First-principles data

We ran LAK on r2SCAN geometries on a Zn atom (bonded to 5 O; 3.82 Å from the defect) at an O vacancy (charge +2; the missing O was bonded to 2 In, 1 Ga and 1 Zn; nearest metals In at 2.4 Å, In at 2.5 Å, Zn at 2.5 Å, Ga at 2.9 Å and Ga at 3.4 Å) in amorphous InGaZnO4 quenched at 3 K/ps (remark: such values missed their lab check; a learned potential made the glass) and found that its nuclear quadrupole coupling constant C_Q of ⁶⁷Zn is 23.3 MHz.